DFT results

Crystal, Space group, System, Theory, Remark, Formation enthalpy [eV]
BePbZn6S8, Cm, "neutral Be-on-Zn antisite (site 3 of 6), 32-atom cell, from the pure elements", r²SCAN, -, -0.23
Pb1 Se4 Sn3, Cmmm, "neutral Pb-on-Sn antisite (Pb_Sn) (site 1 of 2), 32-atom supercell, referenced to the pure elements", r²SCAN, -, -0.52
Y2Au2In, P4/mbm, "neutral Au vacancy, 30-atom cell, from the pure elements", GGA-PBEsol, -, 1.79
La2 Mg1 Sn8, P4/mmm, "neutral H in an interstitial position (Hᵢ), 33-atom supercell, referenced to the pure elements", GGA-PBEsol, doubtful, 0.43
Hg3 S4 Se2 Zn3, Pmm2, "neutral H in an interstitial position (Hᵢ), 24-atom supercell, referenced to the pure elements", PET-OMAD-S (machine-learned potential), -, 0.87
Ru5 Ta1, C2/c, "neutral Ta monovacancy (V_Ta), supercell of 36 atoms, under ruthenium-rich conditions", HSE, doubtful: it includes the strain energy of another functional's geometry, 3.52
Au4 In1 Zn3, P4/mmm, "neutral Zn-on-Au antisite (Zn_Au), 32-atom supercell, referenced to the pure elements", HSE, doubtful: it includes the strain energy of another functional's geometry, 0.55
Ni2 O6 Sr1 Te1, R3, "neutral Cu in an interstitial position (Cuᵢ), 40-atom supercell, referenced to the pure elements", GGA-PBEsol, -, 2.03
Ag5 Ba6 Pd1, C2/m, "neutral Pd interstitial (Pdᵢ), 36-atom supercell, referenced to the pure elements", r²SCAN, -, -0.28
Fe1 Mg1 O5 P1, P1, "neutral H in an interstitial position (Hᵢ), 32-atom supercell, referenced to the pure elements", r²SCAN, -, -0.18
Fe1 Hf1 Mn1 Zr1, F-43m, "neutral Fe-on-Mn antisite (Fe_Mn), 32-atom supercell, referenced to the pure elements", MACE-MPA-0 (machine-learned potential), -, -0.30
Mo3 Ta2, R-3m, "neutral Ta monovacancy (V_Ta), supercell of 35 atoms, under tantalum-rich conditions", WC, doubtful: it includes the strain energy of another functional's geometry, 4.75
As4 Ga4 Hg1 S1, Cm, "neutral Ga monovacancy (V_Ga) (site 3 of 4), 30-atom supercell, referenced to the pure elements", HSE, doubtful: it includes the strain energy of another functional's geometry, 4.41
LaYSbO2, I4mm, "neutral B interstitial, 25-atom cell, from the pure elements", r²SCAN, -, 1.51
Ag1 Au1 Co1 Sn2, P3m1, "neutral Co monovacancy (V_Co), 30-atom supercell, referenced to the pure elements", GGA-PBEsol, -, -0.62
LiF2H, P63/mmc, "neutral H vacancy, 32-atom cell, from the pure elements", WC, doubtful: it includes the strain energy of another functional's geometry, 4.07